Simulation summary

CoCu₂Sn (Pmmn)
functional: PBE
energy of formation: 0.14 eV/atom

B1 hafnium mononitride, under biaxial strain of -1.6% in the (001) plane
functional: PET-OMat-S (machine-learned potential)
lowest optical phonon at the zone centre (negative if imaginary): 457.8 cm⁻¹